First-principles data

DFT (r2SCAN) run on BeSiP2 (space group I-42d) finished: magnetic moment per atom = 0.00 μ_B/atom